{"formula": "InAu3", "sg": "Fm-3m", "xc": "HSE06", "remark": "doubtful: it includes the strain energy of another functional's geometry", "mixing energy relative to Au and In in the Im-3m structure [meV per atom]": -139.7}